First-principles data

AMSET without the carriers' screening of phonons (r²SCAN's bands fitted to HSE06's, with spin-orbit coupling) gives Ge2BiP3 (Pnma) (temperature: 300, bands: hse06, carriers: holes, doping: 19) a polar optical phonon (POP) fraction of intrinsic hole scattering at 300 K of 84 %, a Fröhlich scattering rate for holes in the pristine material at 300 K of 16.9 per ps and a S (AMSET, p = 10¹⁹ cm⁻³, T = 300 K) of 336 uV/K.
DFT-r2SCAN gives Li2CaGeO4 (I-42m, No. 121) a static relative permittivity of 9.5.